Computed values

According to r²SCAN, CuNiZn2 (space group I4/mmm) has a volume of 12.0 Å3/atom.
At the HSE06 level, Na3Ag3As2 (space group R-3m) shows a volume of 23.8 Å3/atom.
According to r²SCAN, Co5Fe6Si (space group Imm2) has a formation energy of -0.25 eV per atom.
At the r²SCAN level, the (101) surface of Sm2HfN3 (space group P21/m) shows a molecular NH3 adsorption energy (DFT, r2SCAN) of -0.65 eV.
At the r²SCAN level, LaMg2Si2 (space group P4/mmm) shows an average formation energy E_f for a vacancy set of 1.49 eV.
At the r²SCAN+rVV10 level, Bi2Ca6S9 (space group C2/c) shows a shear modulus of 36 GPa and a Young's modulus of 89 GPa.
At the r²SCAN level, Ac2BiO2 (space group Cmce) (elements: metals) shows a minimum site-exchange energy of two unlike atoms of 7.61 eV.
According to r²SCAN, Be2Si2ThY (space group P-3m1) has a shear modulus of 91 GPa and a Young's modulus of 212 GPa.
At the r²SCAN level, C2ScTa (space group R-3m) shows a volume of 11.7 Å3/atom.
At the r²SCAN level, ThGe (space group P63/mmc) shows a calculated density of 7.35 g/cm3, an energy relative to competing phases of 402 meV per atom, a cohesive energy of 5.42 eV per atom and a density of states at the Fermi level of 0.09 per eV per atom. In experiments on ThGe (Fm-3m), the density is 9.17 g/cm³ (theoretical).
According to r²SCAN+rVV10, CoRb3Se3(201) surface (space group Cmce) (remark: perhaps lowered by a distortion) has a surface energy γ of 0.33 J/m².
According to r²SCAN, Bi12TiO20 (space group I23) has a calculated density of 8.96 g/cm3, an energy relative to competing phases of -8 meV per atom and a cohesive energy of 4.18 eV per atom. As measured, it has a density of 9.1 g/cm³ (sillenite, single crystal, pycnometry).